DFT results

When ZnO (Pnma) is calculated with hybrid DFT (HSE06), the lattice constant a is 11.36 Å, the lattice constant b is 3.300 Å, the c-axis length is 5.237 Å, the theoretical density is 5.508 g/cm^3, the mean nearest-neighbour (NN) spacing is 1.944 Å and the minimum distance between any two atoms is 1.942 Å. When ZnO (hexagonal (6mm), P63mc) is measured, the density is 5.68 g/cm³ (single crystal).